Computed values

| crystal | space group | case | functional | r_min(C–N), charge state q = -3 [Å] | distance of the C atom from the lattice site, charge -3 [Å] |
|---|---|---|---|---|---|
| Al7BN8 | Cm, #8 | C_B center, ordered phase of the alloy | DD-RSH-CAM | 1.59 | 0.98 |